Calculated properties

[r2SCAN] HfAgCsS3 (Cmcm): electronic permittivity = 6.24
[r2SCAN] Li2AgBiBr6 (C2): electronic permittivity = 4.41
[r2SCAN] Li5NCl2 (P-6m2): electronic permittivity = 3.32, lowest optical vibration = 31 cm⁻¹, highest vibration at Γ, with the longitudinal shift = 694 cm⁻¹
[r2SCAN] TiBeF6 (Fm-3m): electronic permittivity = 2.46, lowest optical vibration at Γ = -57 cm⁻¹, highest vibration at Γ, with the longitudinal shift = 750 cm⁻¹
[r2SCAN] InHI2 (Immm): electronic permittivity = 5.24, lowest optical vibration at Γ = 37 cm⁻¹, highest vibration at Γ, with the longitudinal shift = 1363 cm⁻¹, mean frequency of the polar vibrations = 47 cm⁻¹
[HSE06] monoclinic scandium oxyfluoride (P2_1/c): electronic permittivity = 3.26, lowest optical vibration at Γ = 91 cm⁻¹, highest vibration at Γ, with the longitudinal shift = 738 cm⁻¹
[r2SCAN] Na3AlF6 (sodium hexafluoroaluminate) (R3): electronic permittivity = 1.82
[r2SCAN] BaTeF6 (Fdd2): electronic permittivity = 2.44, lowest optical vibration at Γ = 35 cm⁻¹, highest vibration at Γ, with the longitudinal shift = 628 cm⁻¹, mean frequency of the polar vibrations = 106 cm⁻¹
[r2SCAN] ZrLaNaO4 (Pnma): electronic permittivity = 4.03, lowest optical vibration at Γ = 82 cm⁻¹, highest vibration at Γ, with the longitudinal shift = 640 cm⁻¹, lowest polar vibration = 87 cm⁻¹, static birefringence = 1.26
[r2SCAN] Ta2O3Cl4 (C2/m): electronic permittivity = 3.78
[r2SCAN] ZrO2 (zirconia) (Pbcm): electronic permittivity = 5.22, lowest optical vibration at Γ = -169 cm⁻¹, highest vibration at Γ, with the longitudinal shift = 832 cm⁻¹; vs experiment: ZrO2 (phase not stated): electronic permittivity 4.8 (refractive index squared)
[HSE06] Pb2NaIO6 (Fm-3m): electronic permittivity = 4.48, lowest optical vibration at Γ = -152 cm⁻¹, highest vibration at Γ, with the longitudinal shift = 784 cm⁻¹
[r2SCAN] Pb2PoSe (R-3m): electronic permittivity = 25.00
[r2SCAN] VKOF4 (Pna2_1): electronic permittivity = 2.27, lowest optical vibration at Γ = 13 cm⁻¹, highest vibration at Γ, with the longitudinal shift = 1074 cm⁻¹, mean frequency of the polar vibrations = 107 cm⁻¹
[r2SCAN] cotunnite-type calcium chloride (Pnma): electronic permittivity = 3.24
[r2SCAN] CuLa2CsSe4 (Cmcm): electronic permittivity = 6.16, lowest optical vibration at Γ = 34 cm⁻¹, highest vibration at Γ, with the longitudinal shift = 214 cm⁻¹
[r2SCAN] YCsO2 (P6_3/mmc): electronic permittivity = 3.81, lowest optical vibration at Γ = 44 cm⁻¹, highest vibration at Γ, with the longitudinal shift = 498 cm⁻¹
[r2SCAN] ThCuAgTe3 (Cmcm): electronic permittivity = 13.58
[r2SCAN] Li2MgGeS4 (Pmn21): electronic permittivity = 4.08, lowest optical vibration at Γ = 73 cm⁻¹, highest vibration at Γ, with the longitudinal shift = 452 cm⁻¹, mean frequency of the polar vibrations = 277 cm⁻¹
[r2SCAN] MoSI (F-43m): electronic permittivity = 8.50, lowest optical vibration at Γ = 87 cm⁻¹, highest vibration at Γ, with the longitudinal shift = 452 cm⁻¹, polar coupling factor 1/ε∞ − 1/ε0 = 0.0048
[r2SCAN] Ba4PtS3 (Pm-3m): electronic permittivity = 5.51, lowest optical vibration = 48 cm⁻¹, highest vibration at Γ, with the longitudinal shift = 228 cm⁻¹, largest principal refractive index = 2.35, mean Born charge of Pt = -2.24 e
[r2SCAN] HgZnS4C4N4 (I-4): electronic permittivity = 3.38, lowest optical vibration at Γ = 32 cm⁻¹, highest vibration at Γ, with the longitudinal shift = 2220 cm⁻¹
[r2SCAN] Li2GeO3 (lithium metagermanate) (Cc): electronic permittivity = 2.87, lowest optical vibration at Γ = 140 cm⁻¹, highest vibration at Γ, with the longitudinal shift = 892 cm⁻¹, mean frequency of the polar vibrations = 319 cm⁻¹
[r2SCAN] SnMgNa2Te4 (I-42m): electronic permittivity = 7.45